Computed values

berndtite (SnS2) (P-3m1), -2.4% biaxial strain in the (0001) plane by PBE+D3(BJ) => unit cell dimension a 3.579 Å, lattice parameter c 5.914 Å, ρ_calc 4.627 g/cm3, mean nearest-neighbour (NN) spacing 2.559 Å, shortest S–neighbor distance in the first coordination shell 2.559 Å, longest S bond length in the first coordination shell 2.559 Å [lab value: unstrained SnS2 (CdI2 type (C6), P-3m1): a = 3.645 Å; unstrained SnS2 (berndtite, P-3m1): density = 4.5 g/cm³ (synthetic)]
Mo2RhPt (Pmm2), +1.6% biaxial strain in the (100) plane by LDA (remark: doubtful) => avg. Fermi velocity v_F 4.116 10⁵ m/s